Calculated properties

* tetragonal lutetium platinum silicide LuPt2Si2 (space group I4/mmm, no. 139), same cell size and shape as LuCr2Si2: r2SCAN meta-GGA electronic DOS in a window of about ±0.2 eV centered on the Fermi energy 0.382 states/eV per atom
* cubic NaKInGaF6 (space group F-43m, no. 216): r2SCAN meta-GGA ΔEf -2.80 eV/atom
* rhombohedral CuInSiGeO6 (space group R3, no. 146): r2SCAN+rVV10 V/N 9.3 Å^3/atom
* D03 Fe3Si, uniaxial strain ε = -1.6% along [001]: r2SCAN meta-GGA electronic DOS in a window of about ±0.2 eV centered on the Fermi energy 0.726 states/eV per atom, average Fermi velocity 4.038 10⁵ m/s, spin polarisation near the Fermi level -43.47 %, highest spin moment of any atom 2.660 μ_B, strain energy 0.320 meV/atom, uniaxial stress σ (positive in tension) -0.665 GPa; vs measured: unstrained Fe3Si (Cu2MnAl type, Fm-3m): ordered moment 2.15 μB (for Fe, Fe II site)
* TaNb2SiC4 (space group P3m1): DFT (PBEsol) electronic DOS in a window of about ±0.2 eV centered on the Fermi energy 0.482 states/eV per atom, GH 70.18 GPa, polycrystalline Young's modulus (Hill) 189.3 GPa, C11 321.5 GPa, C12 134.4 GPa, C13 149.8 GPa
* tetragonal Ca2AgIn intermetallic (space group P4/mmm, no. 123): DFT-LDA V/N 24.5 Å^3/atom
* tetragonal YCoBN (space group P4/nmm, no. 129): r2SCAN meta-GGA ΔEf -1.17 eV/atom
* TiPtAu2 (space group P4/mmm): r2SCAN meta-GGA (remark: doubtful: two programs disagree under PBEsol) cell length c 3.973 Å